## 1T-hafnium(IV) selenide, nanosheet, 2 layers
DFT-LDA results
electron affinity (EA): 5.32 eV